Within r2SCAN meta-GGA, an O atom (bonded to 2 Ga and 1 Zn; 2.73 Å from the defect) at an O vacancy holding one H (charge -1; as H on metal; the missing O was bonded to 1 In, 2 Ga and 1 Zn; nearest metals Ga at 1.9 Å, Ga at 2.2 Å, In at 2.3 Å, Ga at 2.9 Å and Zn at 3.0 Å) in low-density a-InGaZnO4 (ρ = 4.75 g/cm³) (remark: such values missed their lab check; a learned potential made the glass; metals trap two of the electrons, and in HSE06 such forms are almost never as stable as charge +1) is found to have a quadrupole coupling C_Q of ¹⁷O of 5.49 MHz and a field-gradient asymmetry η of 0.46.